formula	system	method	remark	bulk-to-segregation-site energy difference for the solute, substitutional in bulk CuAl2 as reference (negative = exothermic segregation) [eV]
Mg_Cu at the (112)[1-10] symmetric tilt grain boundary in θ-CuAl2	Cu substitutional site, 0.2 Å off the boundary plane, 1 solute/0.83 nm²	r²SCAN	not checked against measurements	-0.45